DFT results

We ran BEEF-vdW on Rb$_{2}$K$_{2}$AuBr$_{2}$Cl (P2/m) (+3.6% (001) biaxial strain, out-of-plane dimension fixed) and found that its energy relative to the unstrained structure is 7.953 meV per atom and its avg. in-plane stress (+ = tension) is 0.860 GPa.
When Mn$_{3}$Fe$_{2}$Pt (P3m1) is calculated with r2SCAN meta-GGA (remark: not the ground state), the volume is 14.2 Å^3/atom.
We ran SevenNet-0 (machine-learned potential) on CaZrP2O8 (C2/m) (remark: without LO-TO splitting) and found that its highest Γ-point phonon frequency is 1150 1/cm.
When Hg$_{4}$Zn$_{3}$Se$_{2}$Te$_{5}$ (R3m) (strained +3% in shear between [1-100] and [0001]) is calculated with r2SCAN meta-GGA, the energy relative to the unstrained structure is 1.316 meV per atom and the shearing stress is 0.466 GPa.
When SnZrO3 (Amm2) (-0.5% biaxial strain in the (010) plane) is calculated with DFT (PBEsol), the direction-averaged hole mass m$_{h}$ (harmonic mean) is 0.526 m_e, the energy relative to the unstrained structure is 0.505 meV per atom and the avg. in-plane stress (+ = tension) is -0.878 GPa.
We ran r2SCAN+rVV10 on α-GeSe (Pnma) (under uniaxial strain of -0.75% in the [010] direction) and found that its direction-averaged hole mass m$_{h}$ (harmonic mean) is 0.984 m_e, its energy relative to the unstrained structure is 0.169 meV per atom and its axial stress under uniaxial loading (tensile positive) is -0.419 GPa.
We ran SevenNet-l3i5 (machine-learned potential) on Au$_{7}$Pt$_{2}$ (P-31m) and found that its C44 is 17.78 GPa, its Poisson's ratio (Hill) is 0.425, its longitudinal sound velocity v$_{l}$ (polycrystalline) is 3.167 km s⁻¹, its transverse sound velocity v$_{t}$ of the polycrystalline aggregate is 1.141 km s⁻¹ and its Debye temperature Θ$_{D}$ from the average sound velocity is 148.9 K.
When NiCo$_{2}$Sn$_{2}$ (Pmma) is calculated with WC, the N(E) within ~0.2 eV of E$_{F}$ is 0.764 states/eV per atom, the spin polarization around the Fermi energy is -5.84 % and the highest spin magnetic moment among all atomic sites is 0.295 μ_B.
We ran PBE0 on OsCl$_{4}$ (Cmmm) and found that its highest spin magnetic moment among all atomic sites is 1.474 μ_B.
When Sn$_{3}$Ge$_{2}$Si (P3m1) is calculated with GFN1-xTB (tight binding), the volume is 28.3 Å^3/atom.
We ran vdW-DF-cx on ordered SrCd$_{0.5}$Zn$_{0.5}$OS (P3m1) and found that its direction-averaged hole mass m$_{h}$ (harmonic mean) is 0.556 m_e.
We ran HSE06 hybrid DFT on HgFeRh$_{4}$Al$_{2}$ (P4/mmm) and found that its compression modulus is 202 GPa.
When Ga$_{6}$PAs$_{5}$ (C2) is calculated with GLLB-SC, the computed E$_{g}$ is 1.20 eV.
We ran r2SCAN meta-GGA on ordered Sn$_{0.125}$Ge$_{0.875}$Se$_{0.125}$Te$_{0.875}$ (Cm) and found that its volume is 28.2 Å^3/atom.
When ordered Hf$_{0.5}$Ti$_{0.5}$Zr$_{2}$In$_{2}$ (P4/m) is calculated with HSE06 hybrid DFT, the N(E) within ~0.2 eV of E$_{F}$ is 0.510 states/eV per atom, the spin polarization around the Fermi energy is -7.68 % and the highest spin magnetic moment among all atomic sites is 1.628 μ_B.
We ran HSE06 hybrid DFT on Sc$_{3}$Ir$_{2}$Hg$_{3}$ (P-62m) (in the unit cell of Sc$_{3}$Ir$_{2}$Ag$_{3}$) and found that its N(E) within ~0.2 eV of E$_{F}$ is 0.442 states/eV per atom, its G$_{H}$ is 58.96 GPa, its E$_{VRH}$ is 154.9 GPa, its C11 is 230.1 GPa, its C12 is 119.0 GPa and its C13 is 84.24 GPa.
When AlIn$_{2}$N$_{2}$P (P3m1) is calculated with HSE06 hybrid DFT, the computed E$_{g}$ is 0.00 eV.
When PtZn8 (I4/mmm) (on the lattice of PtAu8) is calculated with DFT (PBEsol), the N(E) within ~0.2 eV of E$_{F}$ is 0.350 states/eV per atom, the C11 is -7.94 GPa, the C12 is 73.38 GPa, the C13 is 13.65 GPa, the C33 is 44.84 GPa and the C44 is -43.76 GPa.
We ran LDA+U on CaCrF$_{5}$ (Immm) and found that its total magnetic moment per atom is 0.00 μB per atom.
When FeCoSi (Pnma) ((010) biaxial strain, ε = +2.4%) is calculated with DFT-LDA, the N(E) within ~0.4 eV of E$_{F}$ is 1.290 states/eV per atom, the spin polarization around the Fermi energy is -17.96 % and the highest spin magnetic moment among all atomic sites is 0.641 μ_B.
We ran HSE06 hybrid DFT on HfNi$_{2}$Si$_{2}$ (I4/mmm) (under uniaxial strain of -0.75% in the [100] direction) and found that its computed E$_{g}$ is 0.00 eV.
We ran PET-OMat-S (machine-learned potential) on Mg$_{5}$NiIn (P4/mmm) and found that its volume is 20.8 Å^3/atom.
When Hf4SnS8Te2 (P3m1) is calculated with rVV10, the mass per unit volume is 6.041 g/cm^3, the average nearest-neighbor distance is 2.637 Å, the unit-cell parameter a is 3.722 Å, the lattice constant c is 30.80 Å and the mean Sn-site bond distance (CN = 3) is 2.621 Å.
We ran r2SCAN+D3(BJ) on C$_{6}$H$_{6}$N$_{2}$O$_{2}$S (P-1) and found that its formation energy from the elements is -0.22 eV/atom.
When V$_{3}$Ru$_{2}$ (P4/mmm) (+2% (110) biaxial strain, out-of-plane dimension fixed) is calculated with r2SCAN meta-GGA (remark: doubtful), the energy relative to the unstrained structure is 18.13 meV per atom.
When ordered In$_{0.75}$Ga$_{0.125}$Al$_{0.125}$N (P3m1) is calculated with GFN1-xTB (tight binding), the C44 is 26.69 GPa, the Poisson's ratio (Hill) is 0.322, the calculated Vickers hardness (empirical relation) is 4.979 GPa, the longitudinal sound velocity v$_{l}$ (polycrystalline) is 4.646 km s⁻¹, the transverse sound velocity v$_{t}$ of the polycrystalline aggregate is 2.379 km s⁻¹ and the Debye temperature Θ$_{D}$ from the average sound velocity is 314.9 K.
When AlBr$_{2}$I (C2/m) is calculated with r2SCAN meta-GGA (remark: doubtful: it includes the strain energy of another functional's geometry), the formation energy from the elements is -1.22 eV/atom.
We ran rev-vdW-DF2 on HfZr$_{2}$S$_{4}$Se$_{2}$ (P-3m1) and found that its strong-absorption edge at α = 10 × 10⁴ cm⁻¹ is 1.357 eV, its reflectance R at λ = 589 nm is 40.76 %, its index of refraction at 589 nm is 3.095, its k at 589 nm is 2.032, its index of refraction at 193 nm is 1.680 and its k at 193 nm is 1.837.
We ran DFT-LDA on NiPd$_{3}$ (Cmmm) (in the unit cell of PtPd$_{3}$) and found that its N(E) within ~0.2 eV of E$_{F}$ is 1.876 states/eV per atom, its Fermi-surface average of v$_{F}$ is 2.366 10⁵ m/s, its spin polarization around the Fermi energy is -57.51 % and its highest spin magnetic moment among all atomic sites is 0.942 μ_B.
When AgAl$_{4}$ (R-3m) (under uniaxial strain of -3.6% in the [1-100] direction) is calculated with r2SCAN+SOC, the N(E) within ~0.2 eV of E$_{F}$ is 0.288 states/eV per atom.
When Na$_{2}$FeGeS$_{4}$ (C2) (ferromagnetic alignment) is calculated with DFT (PBEsol), the highest spin magnetic moment among all atomic sites is 3.153 μ_B.
We ran PET-MAD-S 1.6 (machine-learned potential) on ordered Cd$_{0.25}$Zn$_{0.5}$Hg$_{0.25}$S (I-4) and found that its wavenumber of the lowest-lying optical phonon at the Brillouin zone centre (negative if imaginary) is 42.88 1/cm.